First-principles data

Crystal, Space group, Method, Result, expt.
MgVO3, "Cmcm, #63", r²SCAN+U, hole effective mass along c 19 m_0, -
KTh2V3O12, C2/c, r²SCAN, hole effective mass along the b axis 3.5 m_0; mh* (3° from c) 4.3 m_0; mh* (3° from a*) 11 m_0, -
La4N2Te3, Pnma, r²SCAN+rVV10, effective hole mass parallel to a 0.22 m_0; hole effective mass along c 2.7 m_0; hole effective mass along the b axis 4.2 m_0, -
double perovskite strontium yttrium niobate, -, r²SCAN, effective hole mass parallel to a 5.5 m_0; mh* (⊥ ab plane) 6.7 m_0; hole effective mass along the b axis 8.6 m_0, -
PbCdMnCl6, P-31c, r²SCAN+U+rVV10, hole effective mass in the ab plane 2.1 m_0; hole effective mass along c 3.2 m_0, -
C16H16Cl2N4, "P-1, #2", r²SCAN+rVV10, hole effective mass at 17° from the a axis 20 m_0; hole mass along an axis tilted 7° from [11−1] 31 m_0, -
MgAmSi2O6, "C2/c, #15", r²SCAN, hole mass along an axis tilted 16° from [101] 44 m_0, -
MnTe (manganese monotelluride), "Pnma, #62", r²SCAN+rVV10, effective hole mass parallel to a 1.4 m_0; hole effective mass along the b axis 1.6 m_0; hole effective mass along c 1.7 m_0, "MnTe (hexagonal, P63/mmc): hole mass 0.25 m_e (in the basal plane, 80 K, p-type, low resistivity, infrared reflectance), hole mass 1 m_e (along c, 80 K, p-type, low resistivity, infrared reflectance)"
Bi2MgTiO6 (bismuth magnesium titanate), "R3, #146", r²SCAN, hole effective mass in the ab plane 2.2 m_0; hole effective mass along c 9.7 m_0, -
BaV12S16, "Cm, #8", r²SCAN, hole effective mass along the b axis 2.8 m_0; hole effective mass at 8° from the a axis 5.1 m_0; hole effective mass at 8° from the normal to the ab plane 21 m_0, -
CuHgSBr, "Pmma, #51", r²SCAN+rVV10, hole effective mass along the b axis 0.41 m_0; effective hole mass parallel to a 5.1 m_0; hole effective mass along c 12 m_0, -
C15H12CrN2O2S2, "P-1, #2", r²SCAN+rVV10, hole effective mass at 14° from the a axis 39 m_0, -